Simulation summary

Sn2O4Se [P2/m, monoclinic] by r2SCAN+rVV10 -> atomic volume 14.3 Å³/atom
ScWGe2 [Immm] by r²SCAN -> atomic volume 17.3 Å³/atom
Ag2MgGePo4 [I-4, tetragonal] by r²SCAN -> atomic volume 35.2 Å³/atom
Sn2CrHf [Immm, orthorhombic] by r²SCAN -> atomic volume 20.4 Å³/atom
Rh5B2 [C2/c, monoclinic], NSP calculation by r²SCAN -> atomic volume 11.7 Å³/atom
MgLiGe3N5 [P2_1/c, monoclinic], NSP calculation by r²SCAN -> atomic volume 11.3 Å³/atom
CuZnCoFeS4 [P-4m2] by r2SCAN+rVV10 -> atomic volume 17.8 Å³/atom
AlSiTe3 [P-31m, trigonal] by r2SCAN+rVV10 -> atomic volume 29.2 Å³/atom